| Compound | System | Method | Remark | Result |
|---|---|---|---|---|
| B on Si's site with added H near the interface of SiO2 on the polar faces of 4H-SiC | 3.7 Å into the 4H-SiC from interface 1, the Si face, (0001), of 4H-SiC against SiO2 | r2SCAN | one site in one model; not checked against measurements | dissociation energy for release of a free H atom, defect charge q = 0 in both initial and final states 3.95 eV; dissociation energy for release of a free H atom, defect charge q = -1 in both initial and final states 1.05 eV; binding energy with respect to free atomic hydrogen (positive when bound) for E<sub>F</sub> at the valence band edge of 4H-SiC 3.95 eV; E<sub>b</sub> vs. free H atom (E<sub>F</sub> = E<sub>v</sub> + E<sub>g</sub>/2 in 4H-SiC, > 0 if bound) 2.74 eV; BE w.r.t. free H atom (positive = bound, E<sub>F</sub> at 4H-SiC CB edge) 1.44 eV |
| Au on Si's site with added H near the interface of SiO2 on Si0.75Ge0.25(001) strained to Si | 3.6 Å into the Si0.75Ge0.25 from interface 1 | r2SCAN | one site in one model; not checked against measurements | dissociation energy for release of a free H atom, defect charge q = +1 in both initial and final states 2.12 eV; dissociation energy for release of a free H atom, defect charge q = 0 in both initial and final states 2.15 eV; dissociation energy for release of a free H atom, defect charge q = -1 in both initial and final states 2.00 eV; dissociation energy for release of a free H atom, defect charge q = -2 in both initial and final states 2.24 eV; binding energy (BE) relative to gas-phase atomic H (E<sub>F</sub> − E<sub>VBM</sub> = 0 in Si<sub>0.75</sub>Ge<sub>0.25</sub>, positive means bound) 2.15 eV; binding energy relative to an isolated H atom with the Fermi level at midgap of Si<sub>0.75</sub>Ge<sub>0.25</sub> (positive = bound) 2.00 eV |
| C on Ga's site with added H near the interface of Si3N4 on the polar faces of GaN | 0.5 Å into the GaN from interface 1, the Ga face, (0001), of GaN against Si3N4 | HISS | one site in one model; includes a wider rearrangement of the stack; not checked against measurements | dissociation energy for release of a free H atom, defect charge q = +1 in both initial and final states 3.19 eV; dissociation energy for release of a free H atom, defect charge q = 0 in both initial and final states 3.90 eV; dissociation energy for release of a free H atom, defect charge q = -1 in both initial and final states 3.15 eV; dissociation energy for release of a free H atom, defect charge q = -2 in both initial and final states 3.51 eV; binding energy relative to an isolated H atom with the Fermi level at the conduction band minimum of GaN (positive = bound) 3.19 eV |
| N_Si–H complex near the Si(001)/Si<sub>4</sub>O<sub>5</sub>N<sub>2</sub> interface | 3.9 Å into the Si from interface 1 | HISS | one site in one model; not checked against measurements | dissociation energy for release of a free H atom, defect charge q = 0 in both initial and final states 3.28 eV; E<sub>b</sub> vs. free H atom (E<sub>F</sub> = E<sub>V</sub> of Si, positive if bound) 2.99 eV; E<sub>bind</sub> (isolated H atom reference, E<sub>F</sub> = E<sub>V</sub> + E<sub>g</sub>/2 of Si, > 0 if bound) 3.28 eV; E<sub>bind</sub> (isolated H atom reference, E<sub>F</sub> = E<sub>CBM</sub>(Si), > 0 if bound) 3.11 eV |